DFT results

[r2SCAN+rVV10] chalcopyrite zinc tin diarsenide, T = 300 K: lattice thermal conductivity (kL) = 18 W/(m·K), phonon thermal conductivity of the isotopically pure crystal = 18 W/(m·K), lattice thermal conductivity at a grain size of 100 nm = 6.6 W/(m·K), lattice thermal diffusivity = 11 mm²/s, CV/V = 1.57 MJ/(m³ K), mode-heat-capacity-weighted average anharmonic linewidth as a percentage of frequency = 1.1 [experiment: thermal conductivity = 15 W/(m K) (chalcopyrite, 300 K)]
[r²SCAN] BeP₂ (beryllium diphosphide) (space group No. 15), T = 600 K: κ_lat (a axis) = 36 W/(m·K), lattice thermal conductivity along the b axis = 36 W/(m·K), lattice thermal conductivity along the c axis = 31 W/(m·K)